DFT results

WIr5Pd2 (Fmmm)
functional: MACE-MPA-0 (machine-learned potential)
incompressibility: 306 GPa

C20H19NO4 (P-1), -1.2% biaxial strain in the (010) plane
functional: HSE06+D3(BJ)
theoretical Eg^dir: 2.716 eV